Within DFT (PBEsol), a neutral lead interstitial (Pb_i) in orthorhombic Pb4S3Se in Fmm2 (32-atom supercell) is found to have a largest shift of a host atom of 1.117 Å.